Calculated properties

Q: What does r²SCAN+rVV10 give for the antipolar Pbca phase of ZrO2 with Yb substituted on 18.8% of the cation sites and 4.69% of the O sites vacant for charge compensation (zero pressure, one Zr26Yb6O61 SQS) (remark: a more distorted form of the stress-free antipolar phase is lower)?
A: The effective coordination number of Yb is 6.4, the average length of bonds to Yb is 2.248 Å, the effective coordination number of Zr is 6.6, the average length of bonds to Zr is 2.142 Å, the effective coordination number of O is 3.4 and the average length of bonds to O is 2.158 Å.

Task: estimate the r²SCAN+rVV10 result for the antipolar Pbca phase of ZrO2 with Yb substituted on 12.5% of the cation sites and 3.12% of the O sites vacant for charge compensation (zero pressure, one Zr28Yb4O62 SQS).
Answer: effective coordination number of Yb 6.6, average length of bonds to Yb 2.249 Å, effective coordination number of Zr 6.6, average length of bonds to Zr 2.142 Å, effective coordination number of O 3.4 and average length of bonds to O 2.150 Å

Task: estimate the r²SCAN+rVV10 result for monoclinic P21/c HfO2 with 12.5% cation-site Yb doping and 3.12% of O sites vacant for charge compensation (zero pressure, one Hf28Yb4O62 SQS).
Answer: effective coordination number of Yb 6.5, average length of bonds to Yb 2.229 Å, effective coordination number of Hf 6.5, average length of bonds to Hf 2.119 Å, effective coordination number of O 3.4 and average length of bonds to O 2.130 Å

Task: estimate the r²SCAN+rVV10 result for monoclinic P21/c Hf0.5Zr0.5O2 with 18.8% cation-site Yb doping and 4.69% of O sites vacant for charge compensation (zero pressure, one Hf13Zr13Yb6O61 SQS) (remark: the monoclinic phase is strongly distorted).
Answer: effective coordination number of Yb 6.5, average length of bonds to Yb 2.246 Å, effective coordination number of Hf 6.3, average length of bonds to Hf 2.113 Å, effective coordination number of Zr 6.4 and average length of bonds to Zr 2.132 Å

Q: What does r²SCAN+rVV10 give for monoclinic P21/c Hf0.5Zr0.5O2 with 12.5% cation-site Yb doping and 3.12% of O sites vacant for charge compensation (zero pressure, one Hf14Zr14Yb4O62 SQS)?
A: The effective coordination number of Yb is 6.5, the average length of bonds to Yb is 2.231 Å, the effective coordination number of Hf is 6.5, the average length of bonds to Hf is 2.118 Å, the effective coordination number of Zr is 6.6 and the average length of bonds to Zr is 2.137 Å.